Within MACE-MPA-0 (machine-learned potential), MgLa2ZrO6 (P21/c) (+1.5% uniaxial strain along [100]) is found to have a volume of 14 Å³ per atom.
Within AM05, an atomically thin sheet of GaSbTe3 (in the InSbTe3 lattice) (remark: doubtful) is found to have an electron affinity of 4.8 eV.
Within DFT (LDA), ZnSe (P4/nmm) is found to have a calculated smallest direct gap of 1.467 eV. When ZnSe (F-43m) is measured, the band gap is 2.7 eV (p-type).
Tl2Cs2Br3Cl3 (Fmm2) was studied in DFT (LDA), where its formation energy equals -1.5 eV per atom.